DFT results

## single F-for-O substitution in an amorphous InGaZnO4 model obtained by cooling at 270 K ps⁻¹, on a fourfold-coordinated O site with Ga (1.90, 2.04 Å) and In (2.12, 2.30 Å) neighbors in the defect-free host
DFT-HSE06 results
remark: a learned potential made the glass; not checked against measurements; one site in one model; includes a lasting rearrangement of the glass
Fermi level, counted upwards from the conduction band minimum, at which the ion takes two electrons and parts into a neutral O vacancy and a distant ion (charge +1): 0.75 eV